Simulation summary

The reaction Si2H6(g) + H* → SiH3* + SiH4(g) (exchange with a surface group; the molecule's Si atom gives one of its own H atoms to the leaving group, and takes the surface's) at a surface Si atom on H-passivated Si(001)-(2×1) with one Ge atom immediately below the reaction site (surface cell area 2.36 nm²) was studied in transition-state theory on ωB97M-V//r2SCAN+rVV10 (remark: not checked against measurements), where its log10 of the rate constant in s⁻¹ from the adsorbed state at 800 °C equals 3.8 and its log10 of the rate constant in s⁻¹ from the adsorbed state at 1000 °C equals 5.2. The etch step (*O)SiF3 + HF(g) + HF(g) → *OH + HF(g) + SiF4(g) (HF breaking the last Si-O back bond, with a second HF as the proton's relay; once the site has reacted with 1 HF) on amorphous SiO2 with 4.1 OH per nm² (at a site where one Si atom starts bonded to F at 1.56, F at 1.57, F at 1.57, O at 1.59 Å, 1.45 nm² cell) was studied in transition-state theory on HSE06-D3(BJ)//r2SCAN+rVV10 (remark: r2SCAN+rVV10 missed its lab check on barriers; one patch of a glass that a learned potential made; one site of one small amorphous model; the surface is metastable, as it has a lower form), where its log10 of the rate constant (s⁻¹) from the adsorbed state at 25 °C equals -11.8, its log10 of the rate constant (s⁻¹) from the adsorbed state at 250 °C equals -1.6 and its log10 of the rate constant (s⁻¹) from the adsorbed state at 600 °C equals 3.8. Within transition-state theory on ωB97M-V//r2SCAN+rVV10, the etch step (*Si)2(*SiH)SiH + H2O(g) + H2O(g) → (*Si)2(*SiH)Si(OH) + H2(g) + H2O(g) (H2O replacing H, with a second H2O as the proton's relay) on Si(100)-(2×1) surface with every surface dimer terminated by one H per atom (surface unit cell of 1.18 nm²) (remark: r2SCAN+rVV10 missed its lab check on barriers) is found to have a log10 of the rate constant (s⁻¹) from the adsorbed state at 25 °C of -13.9, a log10 of the rate constant (s⁻¹) from the adsorbed state at 250 °C of -3.6 and a log10 of the rate constant (s⁻¹) from the adsorbed state at 600 °C of 1.7.